Simulation summary

Crystal, Space group, Functional, Result
KSr15MgAl7Nb8O48, "R3m, No. 160", r2SCAN meta-GGA, formation energy from the elements -3.19 eV per atom
Li3In17N18, "Pm, No. 6", r2SCAN meta-GGA, formation energy ΔEcp relative to the most competing phases 19 meV atom⁻¹
ZnAlAsS, "R3m, No. 160", HSE06+D3, calculated energy band gap 2.34 eV
Zr7TiNi8BAs7, Cm, r2SCAN meta-GGA, formation energy from the elements -0.90 eV per atom